First-principles data

Crystal, Symmetry, Case, Method, Remark, Result
cubic BN, -, "tungsten interstitial, ground-state configuration along the migration path", DFT (PBEsol), a rival form or path lies close; not checked against measurements, "lowest principal value of the force dipole tensor at defect charge q = +2, Fermi level at the top of the valence band (positive when it dilates the crystal) 26.4 eV; intermediate principal double-force moment of the defect (elastic dipole, positive = expansive), charge +2, Fermi level at the top of the valence band 41.9 eV; largest principal value of the elastic dipole tensor in charge state +2 with the Fermi level at the VBM (positive for lattice expansion) 114.2 eV"
theta-Al2O3, -, "aluminum-site vacancy paired with the hydrogen interstitial, ground-state configuration in each charge state", DD-r²SCAN, the supercell may bias an open shell's anisotropy; not checked against measurements, "lowest principal value of the force dipole tensor at defect charge q = -1, Fermi level at the top of the valence band (positive when it dilates the crystal) -13.8 eV; intermediate principal double-force moment of the defect (elastic dipole, positive = expansive), charge -1, Fermi level at the top of the valence band -4.4 eV; largest principal value of the elastic dipole tensor in charge state -1 with the Fermi level at the VBM (positive for lattice expansion) 7.7 eV"
HfZrO4, No. 7, "tantalum at the hafnium position, atomically ordered alloy, global-minimum geometry for each charge state q", hybrid DFT (HSE06), the supercell may bias an open shell's anisotropy; not checked against measurements, lowest eigenvalue of the elastic dipole tensor in charge state 0 (positive for lattice expansion) -3.2 eV; middle principal value of the elastic dipole tensor P_ij at q = 0 (positive = expands the crystal) -2.4 eV; largest principal value of the elastic dipole tensor in charge state 0 (positive for lattice expansion) -1.3 eV
Cu2O, No. 224, "zinc at the copper position, ground-state configuration in each charge state", HSEsol, not checked against measurements, "lowest principal value of the force dipole tensor at defect charge q = -1, Fermi level at the top of the valence band (positive when it dilates the crystal) 1.1 eV; intermediate principal double-force moment of the defect (elastic dipole, positive = expansive), charge -1, Fermi level at the top of the valence band 1.8 eV; largest principal value of the elastic dipole tensor in charge state -1 with the Fermi level at the VBM (positive for lattice expansion) 3.6 eV"